When interstitial hydrogen near the interface between HfO$_2$ and Si(001) (7.9 Å into the Si from interface 2, the lower (001) face of Si against HfO2, bonded to 2 Si at charge +1, bonded to 1 Si at charge -1) is calculated with HSE06 hybrid DFT (remark: one site in one model), the length of the H atom's shortest bond, to Si (charge state +1) is 1.590 Å.